Formula	Space group	Case	Method	Remark	Result
bond-breaking step that turns adsorbed SiHI3 into adsorbed SiHI2 plus iodine adatom on Co/Si-terminated CoSi(100)	-	-	optB88-vdW//rev-vdW-DF2	the same calculation in rev-vdW-DF2 missed its lab check; the barrier may be too low, as DFT didn't follow the whole path; it probably has a faster way to split	energy of the transition state relative to the gas-phase reactant -2.60 eV
reaction Ru(EtCp)2* → Ru(cyclo[C(CHCH3)CHCHCHCH])(EtCp)* + H* on Ru(0001) precovered with 7.5 NH per nm²	-	cell cross-section 1.59 nm^2	optB88-vdW//rev-vdW-DF2	the same calculation in rev-vdW-DF2 missed its lab check on clean surfaces' barriers	activation barrier from the adsorbed reactant 1.36 eV
elementary step CHNH* → CNH* + H* on Si-terminated MoSi2(10-11) (hexagonal phase)	-	-	harmonic transition-state theory on rev-vdW-DF2	this method missed its lab check on barriers	log10 of the forward rate constant in s⁻¹ (200 °C) -0.6; log10 of the forward rate constant in s⁻¹ (300 °C) 1.9; log10 of the forward rate constant in s⁻¹ (400 °C) 3.6; log10 of the backward rate constant in s⁻¹ (300 °C, per site at unit coverages) 4.5
monoclinic HfO2	P21/c	Li on Hf's site, charge -2, spin 1/2, about C1 symmetry, nucleus: O with 3 Hf at 2.03 to 2.16 Å, 2.8 Å from the atom with the most spin	r2SCAN on HSE06 geometries	this charge is never the stable one; in a test radical the isotropic part was over 25% off the all-electron value	isotropic ¹⁷O hyperfine coupling a -9.34 MHz; axial ¹⁷O hyperfine coupling b (A∥ = a + 2b) -8.37 MHz
Cl⁺ + Au + 2e⁻ channel in the electron ionization of gas-phase AuCl	-	-	PBE0-D3(BJ)//ωB97X-D3(BJ)	not checked against measurements	thermochemical threshold energy at 0 K 15.88 eV
cubic TiN	Fm-3m	type-B close-packed step edge with a triangular microfacet on the N-terminated (111) face, unreconstructed monolayer-high step on vicinal (221) with 8.6 Å wide terraces, second most favorable edge termination in PBEsol at the midpoint of the chemical potential range, 2-fold N as its least coordinated atom, 0.33 extra N atoms per step repeat over bulk plus terraces	r2SCAN+rVV10 on rescaled PBEsol geometries	such dipoles came out smaller than the few measured ones	step dipole moment per period (positive if it lowers the work function) -0.207 D
Cu2O(100) surface bearing 5.6 bridging OH groups per nm², representing the native oxide of copper	-	reaction Ru(tmm)(CO)3 → Ru(tmm)(CO)2* + CO (Ru(tmm)(CO)3 = tricarbonyl(trimethylenemethane)ruthenium) at a full inhibitor layer of (dimethylamino)trimethylsilane (bound by SiMe3(NMe2) + H* → SiC3H9* + C2H7N; 2.8 per nm²), 1.43 nm² slab cell, gas phase at 10 Pa	transition-state theory on HSE06-D3(BJ)//r2SCAN+rVV10	not checked against measurements; from a constrained structure, not a true saddle; with estimated vibrations	log10 of the rate constant of the reaction from the adsorbed state in s⁻¹ (250 °C) -24.2
pristine p(2×2)-reconstructed Si(100) with buckled dimers	-	surface Si atom (bonded to 3 Si, and to C of the adsorbate; 0.4 Å below the adsorbate-free surface's top heavy atom) beside intact adsorbed HCOOH, at a coverage of 0.85/nm²	r2SCAN+rVV10	at best metastable, as a reacted form is lower	shortest bond length Si-Si 2.33 Å; longest bond length Si-Si 2.34 Å; bond length Si-C (to the adsorbate) 2.00 Å
Si(001)-(2×1):H surface, apart from the reacting sites	-	reaction Br* + H* → HBr(g) (recombinative desorption) at the two atoms of one dimer (Ge-Br and Ge-H), periodic surface cell, 2.36 nm²	rev-vdW-DF2//r2SCAN+rVV10	not checked against measurements	reaction energy (to the separated products) 2.07 eV; reaction energy (to the adsorbed products, before desorption) 1.68 eV; desorption energy of the gaseous product 0.39 eV
CH2CNCH2 surface species on a RuAl(100) slab with aluminum termination	-	-	rev-vdW-DF2	-	shortest bond from adsorbate C to surface Al 2.04 Å; shortest bond from adsorbate N to surface Al 1.97 Å; C-H bond length within the adsorbate 1.10 Å; C-C bond length within the adsorbate 1.45 Å; longest C-N bond length within the adsorbate 1.46 Å
amorphous SiO2 with 1.4 × 10¹⁴ free OH groups/cm²	-	etch step (*O)3SiF + HF(g) + H2O(g) → (*O)2SiF2 + *OH + H2O(g) (HF breaking the Si-O back bond, with H2O as the proton's relay), attack on the 1.66 Å bond of the Si with pre-reaction bonds to F (1.58 Å) and O (1.62, 1.64, 1.66 Å), in a cell of 1.45 nm²	HSE06-D3(BJ)//r2SCAN+rVV10	one patch of a glass that a learned potential made; one site of one small amorphous model; other bonds change too; the surface is metastable, as it has a lower form	theoretical gap of the thin slab with its surface states (after the step, with any gaseous product gone) 6.85 eV; highest occupied level of the slab (after the step, with any gaseous product gone, relative to vacuum) -8.62 eV; lowest unoccupied level of the slab (after the step, with any gaseous product gone, relative to vacuum) -1.77 eV
cubic Ta	Im-3m	freestanding 0.7 nm (110) film, thickness: 3 atomic layers, adsorbate: N (ordered, top side only), coverage: 6.5 atoms/nm²	PBEsol on rescaled r2SCAN geometries	this method missed its lab check on elements' work functions	work function (mean of the top and bottom faces) 4.72 eV
amorphous In-Ga-Zn oxide (In:Ga:Zn = 5:1:3)	-	O atom (bonded to 2 In and 2 Zn; 3.77 Å from the defect) at an O vacancy holding one H (charge +1; as H on metal; the missing O was bonded to 1 Ga and 2 Zn; nearest metals Ga at 1.9 Å, Zn at 2.0 Å, Zn at 2.3 Å, In at 3.0 Å and Ga at 3.4 Å)	DFT-r2SCAN	not checked against measurements; a learned potential made the glass; without the cell's charged background, about 0.2 eV higher per unit of positive charge; with the core hole its sign may differ	initial-state O 1s binding-energy shift (relative to its element's mean in the defect-free film) 0.47 eV; initial-state O 1s binding-energy shift (relative to the same atom without the defect) 0.20 eV
bare Cu(111)	-	surface Cu atom (bonded to 9 Cu, and to Br of the adsorbate; level with the adsorbate-free surface's top heavy atom; one of 4 alike) beside intact adsorbed TiBr4, coverage 1.14 per nm²	r2SCAN ΔSCF on r2SCAN+rVV10 geometries	its lab check passed, but had no case like this	core-level Cu 2p3/2 binding energy (from the Fermi level, calibrated to one measured line) 932.63 eV; core-level Cu 2p3/2 binding-energy shift (relative to the substrate's own line) -0.17 eV; initial-state part of the Cu 2p3/2 shift (relative to the substrate's own line) -0.34 eV; final-state (screening) part of the Cu 2p3/2 shift (relative to the substrate's own line) 0.17 eV
cubic AlPt	P213	freestanding 0.49 nm (100) film, slab of 4 atomic layers ending in Al/Pt on each side, both truncated 0.92 Å above the next Al/Pt plane, 300 K, current flow along the in-plane <100> axis of higher conductance	DFT-r2SCAN	not checked against measurements	ballistic conductance per width (Fermi level shifted by -0.2 eV) 5.65 G₀/nm; ballistic conductance per width (Fermi level shifted by -0.1 eV) 5.13 G₀/nm; ballistic conductance per width (Fermi level shifted by +0.1 eV) 4.35 G₀/nm; ballistic conductance per width (Fermi level shifted by +0.2 eV) 4.38 G₀/nm
amorphous InGaZnO4 of low density (5.53 g/cm³)	-	Ga atom (bonded to 4 O; 2.81 Å from the defect) at interstitial H (charge +1; as a hydroxyl; nearest metals Ga at 2.4 Å, In at 2.7 Å, Ga at 2.8 Å, Zn at 2.9 Å and Ga at 2.9 Å)	DFT-r2SCAN	such values missed their lab check; a learned potential made the glass	quadrupole coupling C_Q of ⁷¹Ga -11.8 MHz; field-gradient asymmetry η 0.69